HSE06 gives Li replacing Zn (Li_{Zn}) (4-fold site) in O4VZn2 (space group Imma) (1 of 8 replaced) a computed electronic gap between occupied and empty levels of 1.169 eV, a cell spin magnetic moment of 3 μB and a largest local magnetic moment (spin contribution) of 0.831 μB.
r2SCAN gives a neutral Al vacancy (VAl) (site 2 of 2) in ordered Ga0.25Al0.75As (space group I-42m) (32 atoms per supercell) a computed electronic gap between occupied and empty levels of 0.000 eV.
r2SCAN gives a neutral Sb vacancy (VSb) (8-fold site) in Mg4RbSb3 (space group R-3m) (32 atoms per supercell) a computed electronic gap between occupied and empty levels of 0.000 eV.
r2SCAN gives Re substituting for Hg in Cu2HgSiS4 (space group Pmn21) (1 in 4) a computed electronic gap between occupied and empty levels of 0.116 eV.